First-principles data

compound & symmetry & case & functional & remark & result & observed \\
\hline
monoclinic Ge₄SSe₂Te & Pm & - & SCAN & doubtful: it includes the strain energy of another functional's geometry & ΔHf -0.14 eV per atom & - \\
orthorhombic NiCu & Cmmm & - & vdW-DF-C09 & doubtful & N(E) within ~0.2 eV of EF 0.876 states/eV per atom & - \\
Zr4Ge3Sn & P3m1 & +2.4% biaxial strain in the (0001) plane & PBE & - & N(E) within ~0.2 eV of EF 0.699 states/eV per atom & - \\
trigonal In₂Al₃BN₆ & P3m1 & - & PBEsol & - & calculated E_gap 0.23 eV & - \\
monoclinic CuGaSiO₄ & Cc & (001)-plane biaxial strain: +3% & PBE & without LO-TO splitting & highest Γ-point phonon frequency 947 cm⁻¹ & - \\
tetragonal CaSrSn₂O₆ & P4/mmm & - & PBE & doubtful & harmonic average of the effective mass of holes over crystal directions 1.044 m₀ & - \\
alpha-tin & - & (001)-plane biaxial strain: -0.75% & PBEsol & - & calculated E_gap 0.00 eV & unstrained Sn (α, Fd-3m): band gap 0.0 eV (300 K) \\
rhombohedral SiGe & R-3m & - & PBEsol & - & ρ 3.930 g/cm3; mean distance to the closest neighbouring atom 2.373 angstrom; unit cell dimension a 3.920 angstrom; cell length c 19.18 angstrom; mean bond length between the Ge site and its 4 nearest neighbours 2.413 angstrom & - \\
tetragonal TiVO₄ & I-4m2 & (110)-plane biaxial strain: +2% & PBEsol & - & unit cell dimension a 3.742 angstrom; cell length c 9.550 angstrom; ρ 4.046 g/cm3; mean distance to the closest neighbouring atom 1.916 angstrom; d_min(V–first shell) 1.908 angstrom; longest V bond length in the first coordination shell 1.939 angstrom & - \\
tetragonal TiTaO₄ & I-4m2 & +1.5% [100] uniaxial strain & PBE & - & N(E) within ~0.2 eV of EF 0.621 states/eV per atom; near-EF spin polarization 86.58 %; highest spin moment of any atom 0.649 Bohr magnetons; strain energy 0.065 meV per atom; uniaxial stress (tension positive) 1.442 GPa & - \\
hexagonal boron nitride & - & P63/mmc starting geometry & vdW-DF-cx & doubtful: it includes the strain energy of another functional's geometry & energy relative to the Fmm2 phase -0.140 meV per atom & - \\
rhombohedral Sc₃Ga₃WO₁₂ & R3 & using the In₃Ga₃WO₁₂ cell parameters & PBE & - & mean distance to the closest neighbouring atom 1.957 angstrom; mean bond length between the Sc site and its 7 nearest neighbours 2.251 angstrom & - \\
MgCd2ZnO4 & P3m1 & -3% biaxial strain in the (0001) plane & PBEsol & - & calculated E_gap 0.00 eV & - \\
orthorhombic Co₅Pd & Amm2 & - & SCAN & - & calculated E_gap 0.00 eV & - \\
monoclinic In₅GaSbPAs₄ & Pm & - & SCAN & doubtful: it includes the strain energy of another functional's geometry & ΔHf -0.26 eV per atom & - \\
monoclinic Mn₂Ni₄ZnGe & C2/m & - & MACE-MPA-0 (machine-learned potential) & - & ΔHf -0.22 eV per atom & - \\